Computed values

compound  symmetry  system  functional  result
CSi  F$\bar{4}$3m, #216  PKA on the C sublattice, primary knock-on atom with 4 bonds to silicon, 0 K simulation cell of 184 atoms, launched roughly 3° off [$\bar{1}$$\bar{1}$$\bar{1}$] and 3° from head-on toward a bonded neighbor, launch line passing 0.1 Å from the silicon atom 1.9 Å ahead  r2SCAN molecular dynamics  greatest distance of the primary recoil atom from its original site for an initial kinetic energy of 35.7 eV 1.74 Å; greatest distance of the primary recoil atom from its original site for an initial kinetic energy of 42.8 eV 1.91 Å; greatest distance of the primary recoil atom from its original site for an initial kinetic energy of 46.9 eV 2.04 Å; greatest distance of the primary recoil atom from its original site for an initial kinetic energy of 51.4 eV 3.10 Å
Al2O3  -  recoiling O atom, corundum structure, bonded to 4 Al, 190-atom cell at 0 K, kicked along [1 -0.64 -0.36 -0.5], 54° from pointing at a bonded neighbour, on a line that passes 0.7 Å from the O atom 2.6 Å ahead  r2SCAN molecular dynamics  greatest distance of the primary recoil atom from its original site for an initial kinetic energy of 32.6 eV 3.82 Å; greatest distance of the primary recoil atom from its original site for an initial kinetic energy of 35.7 eV 3.89 Å
Si  Fd-3m  recoiling Si atom, bonded to 4 Si, 144-atom cell at 0 K, kicked along [-0.17 -0.23 1], 39° from pointing at a bonded neighbour, on a line that passes 1.5 Å from the Si atom 1.8 Å ahead  r2SCAN molecular dynamics  greatest distance of the primary recoil atom from its original site for an initial kinetic energy of 20.6 eV 5.57 Å
C  Fd$\bar{3}$m, #227  PKA on the C sublattice, PKA coordinated by 4 C, 184-atom supercell, 0 K, recoil direction [0.69 1 -0.38], 54° from the direction to a bonded neighbor, impact parameter 0.8 Å with the C atom 4.3 Å ahead  r2SCAN molecular dynamics  greatest distance of the primary recoil atom from its original site for an initial kinetic energy of 11.9 eV 0.98 Å; greatest distance of the primary recoil atom from its original site for an initial kinetic energy of 17.2 eV 1.29 Å; greatest distance of the primary recoil atom from its original site for an initial kinetic energy of 20.6 eV 1.50 Å; greatest distance of the primary recoil atom from its original site for an initial kinetic energy of 24.8 eV 1.77 Å; greatest distance of the primary recoil atom from its original site for an initial kinetic energy of 29.7 eV 2.16 Å; greatest distance of the primary recoil atom from its original site for an initial kinetic energy of 35.7 eV 2.85 Å
N$_{4}$Si$_{3}$  -  PKA on the Si sublattice, β-Si$_{3}$N$_{4}$ crystal structure, CN = 4 (N), 182-atom box at 0 K, [-0.23 -0.31 0.54 1] recoil, 41° from a direct hit on a bonded neighbour, N atom 3.8 Å downrange at a lateral offset of 0.8 Å  r2SCAN molecular dynamics  greatest distance of the primary recoil atom from its original site for an initial kinetic energy of 35.7 eV 2.59 Å; greatest distance of the primary recoil atom from its original site for an initial kinetic energy of 42.8 eV 2.94 Å; greatest distance of the primary recoil atom from its original site for an initial kinetic energy of 51.4 eV 3.48 Å; greatest distance of the primary recoil atom from its original site for an initial kinetic energy of 56.3 eV 4.03 Å; greatest distance of the primary recoil atom from its original site for an initial kinetic energy of 61.6 eV 4.45 Å